the elementary step N2H4(ad) → NH2NH(ad) + H(ad) on acac-modified Ru(10-15) (ligand density 1.8 nm⁻²) (1.69 nm² cell, acac: acetylacetonate) was studied in r²SCAN+rVV10//rev-vdW-DF2 (remark: the same calculation in rev-vdW-DF2 missed its lab check on clean surfaces' barriers; the clean surface's cell may differ in width), where its energy of the transition state less that on the clean surface, both relative to the gas equals -0.38 eV.